Li4BaCu3F12 (Im-3); r²SCAN+U; formation energy relative to the convex hull: 0.0 meV/atom; mass density: 4.54 g/cc
Bi2O(PO4) (C2/c); HSE06; theoretical Eg: 2.4 eV
Li3VO4·6H2O (R3); r²SCAN; conduction-band effective mass parallel to the ab plane: 19 m₀; me*[001]: 17 m₀
ZrNiRuAl (F-43m); r²SCAN; Zr 4d contribution to N(EF) in states per eV per Zr atom: 0.50; Ni 3d contribution to N(EF) in states per eV per Ni atom: 0.77; Ru 4d contribution to N(EF) in states per eV per Ru atom: 0.50; Al 3p contribution to N(EF) in states per eV per Al atom: 0.28
Y5Se4S (I4/mmm); r²SCAN; mean Bader atomic volume of yttrium: 16.1 Å³; mean Bader atomic volume of selenium: 31.2 Å³; mean Bader atomic volume of sulfur: 28.5 Å³
Y2MnCo3Ge4 (P-4m2); r²SCAN; 4s-projected electron count per Ge site in the occupied bands: 1.4; normalized first moment of the occupied Ge 4s projected density of states about EF: -9.09 eV; 4p-projected electron count per Ge site in the occupied bands: 3.1; normalized first moment of the occupied Ge 4p projected density of states about EF: -3.31 eV
RbSrI2Cl (P4/mmm); r²SCAN+rVV10; mean atomic volume: 45 Å³ per atom
Cs2ZrCl8 (C2/m); r²SCAN+rVV10; formation energy relative to the convex hull: 50 meV/atom; cohesion energy: 3.59 eV/atom; mass density: 2.95 g/cc
Ca2ZnAs2 (Cmc21); r²SCAN; electron effective mass for density of states calculations: 0.54 m₀; electron effective density of states (Nc) at 300 K: 9.9e+18 cm⁻³; energy separation between the two lowest conduction bands: 0.52 eV; hole effective mass: 0.52 m₀; mdh*: 0.64 m₀; effective density of states at the valence band edge at 300 K: 1.3e+19 cm⁻³
TlSrVS4 (P21/m); r²SCAN+rVV10; elastic stiffness constant C46: -1.3 GPa
FeCo15Ni4 (P4/mmm); r²SCAN; mean Bader charge on iron atoms: 0.27 e; mean Bader charge on cobalt atoms: 0.04 e; mean Bader charge on nickel atoms: -0.23 e
FePd5Pt6 (Cmmm); r²SCAN; Fe 3d contribution to N(EF) in states per eV per Fe atom: 0.34; Pd 4d contribution to N(EF) in states per eV per Pd atom: 0.88; Pt 5d contribution to N(EF) in states per eV per Pt atom: 0.93